Simulation summary

Q: What does r2SCAN+rVV10 give for a (10-3)-oriented VS3 surface (P21/m) (top layer S (out of VS), then S, S, V (out of VS) and VS)?
A: The outward displacement of the outermost S atoms relative to the slab centre is -0.03 Å.

Q: What does r2SCAN+rVV10 with HSE06 band edges give for Se_Tl in Tl2HfSe3 (P21/m) (2e (0.06, 0.25, 0.16), under optimal growth conditions for forming this defect)?
A: The defect formation energy at the valence band maximum (q = +1) is 0.67 eV and the defect formation energy at the valence band maximum (q = -1) is 0.89 eV.

Task: estimate the RPA+ on r2SCAN's orbitals result for interstitial O (O_i) diffusion in ZnTe (zinc-blende, q = 0) (remark: this method missed its lab check).
Answer: migration energy barrier for 3D percolation 0.94 eV

Q: What does HSE06 on a learned potential's paths give for vacancy-mediated O self-diffusion in rock-salt BaO (Fm-3m) (ion charge: -2, path: the easiest)?
A: The migration energy barrier is 0.78 eV.

Task: estimate the DFT-r2SCAN result for V_O^× in NaNd(SO4)2 (P-1) (2i site at (0.25, 0.25, 0.62), O-rich conditions).
Answer: formation energy E_f 2.98 eV

Task: estimate the r2SCAN+rVV10 result for a (010)-oriented NbS4 surface (C2/c) (top layer S, then 2 S, from the bulk band edges).
Answer: ionization potential 4.64 eV

Q: What does r2SCAN+rVV10 give for a (10-11)-oriented Ba5Bi3 surface (P63/mcm) (top layer a half layer of Ba, then Bi, Ba, BaBi, Ba, Bi, 2 Ba and Bi, from the bulk band edges)?
A: The ionization potential is 2.88 eV.

Q: What does DFT-r2SCAN give for a (110)-oriented CoPt8 surface (I4/mmm) (top layer 3 Pt, then CoPt2)?
A: The local magnetic moment of the topmost Co atoms is 2.35 μ_B.

Q: What does DFT-r2SCAN give for a (110)-oriented Ag3PO4 surface (I-42m) (top layer a half layer of Ag, then O, from the bulk band edges)?
A: The ionization potential is 6.40 eV.

Task: estimate the DFT-r2SCAN result for a (111)-oriented fcc Cu surface (top layer Cu, then Cu).
Answer: vacuum work function 4.87 eV
When it is measured, the work function is 4.76 eV ((111) face, photoelectric).

Q: What does DFT-HSE06 give for a randomly mixed alloy of (V0.875In0.125)2O3 (C2/c)?
A: The calculated bandgap is 2.28 eV.

Task: estimate the r2SCAN with HSE06 band edges result for a vanadium dopant on an Y site in Cs3Y(PO4)2 (P21) (Wyckoff site 2a, x = 0.16, y = 0.15, z = 0.66).
Answer: number of unpaired spins in charge state +2 0.00, number of unpaired spins in charge state +1 1, number of unpaired spins in charge state 0 2 and number of unpaired spins in charge state -1 3